Calculated properties

* ZrNbV4 (#216), point defect Sc_Zr, substitution level 1/4: r²SCAN a-axis length 7.228 angstrom, avg. dopant–NN distance (16 neighbors) 3.027 angstrom, volume change per atom -0.057 %
* RuNiGeSi (#4), (100) face, 13.9 Å thick layer: PBEsol DOS within ~0.2 eV of EF 0.466 states/eV per atom
* Y6Bi5Te (#12), (010) face, 19.8 Å thick layer: HISS (remark: doubtful: it includes the strain energy of another functional's geometry) surface energy σ 1.12 J/m2
* Fe4ZnGaC2 (P-6m2), neutral Fe-on-Zn antisite, 32-atom cell: r²SCAN DOS within ~0.4 eV of EF 0.520 states/eV per atom, spin polarisation in the vicinity of the Fermi level -49.41 %, total spin magnetic moment of the cell 27.49 μB, highest spin moment of any atom 3.053 μB
* c-Zr3N4 (#220), point defect Ca_Zr, substitution level 1/12: r²SCAN (remark: doubtful) ΔE_sub 4.18 eV
* Cs2TlMnCl6 (#225), (110) face, 7.5 Å thick layer: HSE06 ionisation energy 6.79 eV
* Ti2TaNi (#123): SOGGA (remark: doubtful: it relaxed to a cell whose proportions differ from the given one's by over 8%) volume per atom 15.0 Å³ per atom
* ZnB2CrO6 (#148), point defect V_Zn[0], relative to the pure elements, supercell of 40 atoms: r²SCAN+rVV10 (remark: doubtful: it includes the strain energy of another functional's geometry) E_f 5.63 eV
* CdAl2Te4 (#111), point defect V_Al[0], relative to the pure elements, supercell of 28 atoms: PET-OMat-S (machine-learned potential) E_f 2.55 eV
* AgZnPSO3 (#1): PBEsol mean electronic dielectric constant ε∞ 4.030, static refractive index n(0) averaged over directions 2.007
* Sn3BiTe4 (R-3m), (10-10) surface, 4.0 Å film: r²SCAN (remark: doubtful: the cells may differ in a second way, such as a distortion that only some of them made, so their differences needn't come from the stated change) work function φ 4.95 eV
* Hf2TiPd2Ni2Sb4 (#1): r²SCAN DOS within ~0.4 eV of EF 0.359 states/eV per atom
* CsBr2 (#139), (100) face, 12.2 Å thick layer: MS2 EA 3.38 eV
* AgAuAl2O4 (P-6m2), (11-20) surface, 5.8 Å film: HSE12s EA 3.30 eV
* Zr2TiN (#71), (100) face, 6.6 Å thick layer: r²SCAN+SOC DOS within ~0.2 eV of EF 1.049 states/eV per atom
* YSc4N5 (#87), (100) face, 14.4 Å thick layer: HSE06 ionisation energy 3.96 eV